Simulation summary

With HSE, we obtain for Hg3BeSe4 (P-43m, No. 215) a theoretical electronic band gap of 0.80 eV.

With Meep, on r2SCAN with the gap of HSE06, we obtain for YAl3N4 (Cm, No. 8) a flat-lens zone efficiency at λ = 532 nm of 41.3 %.